DFT results

PBEsol gives HfZr3CN3 in Pm-3m, cubic a bulk modulus of 267 GPa.
PET-MAD-S 1.6 (machine-learned potential) gives Ca2MgZnGa4Al2 in C222, orthorhombic a bulk modulus of 58 GPa.
PBEsol gives Ti3C2Ga MAX phase a bulk modulus of 173 GPa.
PBEsol predicts that SrZnPd2Ga in I-4m2, tetragonal has a bulk modulus of 84 GPa.
PBEsol predicts that Pb6SSe4Te in P3m1 has a bulk modulus of 53 GPa.
SevenNet-l3i5 (machine-learned potential) gives Zn6TiO8 in Fm-3m a bulk modulus of 148 GPa.
HSE06 predicts that CsKOsO4 in I-4, tetragonal has a bulk modulus of 15 GPa.
PET-OMAD-S (machine-learned potential) gives KLaSeTe in R3m a bulk modulus of 29 GPa.
PET-OMat-S (machine-learned potential) gives WAlC2 in P3m1, trigonal a bulk modulus of 178 GPa.
MACE-MPA-0 (machine-learned potential) predicts that Ti3Ru2Ga in P4/mmm has a bulk modulus of 156 GPa.
PBEsol predicts that Nb6IrPt in Pm-3, cubic has a bulk modulus of 232 GPa.
MACE-MPA-0 (machine-learned potential) predicts that Sr3ZrAl2O9 in P-3m1, trigonal has a bulk modulus of 151 GPa.